Computed values

We ran r2SCAN meta-GGA on orthorhombic BaPbS3 (space group Pnma) and found that its bulk modulus is 49 GPa.
When monoclinic FePO4 (space group P21/c) is calculated with r2SCAN+U, the calculated band gap is 3.0 eV.
When tetragonal CuPd4O5 (space group P42/m) (temperature: 300) is calculated with Boltzmann equation in PET-MAD, on a structure that the potential relaxed and DFT didn't, the mean lattice thermal conductivity at 300 K by the Boltzmann equation in a learned potential is 35.39 W/(m K), the lattice thermal conductivity in its best direction at 300 K by the Boltzmann equation in a learned potential is 37.44 W/(m K), the lattice thermal conductivity in its worst direction at 300 K by the Boltzmann equation in a learned potential is 34.36 W/(m K), the ratio of the best direction's lattice thermal conductivity to the worst's at 300 K by the Boltzmann equation in a learned potential is 1.09, the mean lattice thermal conductivity with one isotope of each element at 300 K by the Boltzmann equation in a learned potential is 37.46 W/(m K) and the mean width of the phonons, as a share of their frequency, at 300 K by the Boltzmann equation in a learned potential is 0.60 %.
We ran r2SCAN+rVV10 on KMg2Bi2 (space group I4/mmm) and found that its magnetic moment is 0.0 μB/atom.
When cubic ZrTc4Ge3 (space group Im-3m) is calculated with r2SCAN meta-GGA, the magnetic moment is 0.0 μB/atom.
We ran HSE06 hybrid DFT on ZnBeSi2N4 (space group P21) and found that its magnetic moment is 0.0 μB/atom.
When the tetragonal ReAlSi (110) surface (space group I4mm) is calculated with r2SCAN meta-GGA, the surface energy is 2.4 J/m2.
We ran r2SCAN+rVV10 on cubic K8SnBi4 (space group Fd-3m) (temperature: 300) and found that its lattice thermal conductivity in its best direction at 300 K by the Boltzmann equation in r2SCAN is 0.70 W/(m K), its mean lattice thermal conductivity with one isotope of each element at 300 K by the Boltzmann equation in r2SCAN is 0.70 W/(m K), its share of the heat-carrying phonons' scattering that is by four-phonon collisions at 300 K by the Boltzmann equation in r2SCAN is 6.5 %, its free path beyond which half of the heat is carried at 300 K by the Boltzmann equation in r2SCAN is 43.4 nm, its lattice thermal conductivity along a at 300 K by the Boltzmann equation in r2SCAN is 0.70 W/(m K) and its lattice thermal conductivity along b at 300 K by the Boltzmann equation in r2SCAN is 0.70 W/(m K).
When hexagonal ZnMoN2 (space group P63mc) is calculated with r2SCAN+rVV10, the density is 7.54 g/cm³, the energy above competing phases is -6 meV/atom and the cohesive energy is 4.81 eV/atom.
When cubic LuNi7O12 (space group Im-3) is calculated with r2SCAN meta-GGA, the largest atomic moment is 0.92 μB, the magnetisation is 0.45 T, the size of the spin polarisation at Fermi level is 53 % and the lead of parallel spins over the best other order is 5 meV per magnetic atom.
We ran HSE06 hybrid DFT on hexagonal gallium monophosphide (GaP) (space group P63mc) and found that its calculated band gap is 2.2 eV. Measurements on GaP (F-43m) find a band gap of 2.24 eV (300 K).
We ran r2SCAN meta-GGA on orthorhombic LiSi3B6 (space group Cmce) and found that its volume is 11 Å³/atom.